First-principles data

Compound & System & Method & Remark & Percolation threshold energy for long-range hopping above the most stable site, charge state +2 [eV] \\
\hline
V_O in a-In-Zn-O (In:Zn = 2:1) & 168-atom sample no. 6 & HSE06 (relaxed in HSE06) & a learned potential made the glass; not checked against measurements & 0.92 \\